DFT results

monoclinic HfO₂, Lu substituting for Hf, net spin 1 μB at charge 0 and 0 μB at charge -1 by HISS (remark: the same atoms are lower as another defect; from an extrapolated curve; such values missed their lab check) → ΔE_rel at q = 0, initial geometry q = -1 1.30 eV, S_HR in charge state 0, from the geometry of charge state -1 40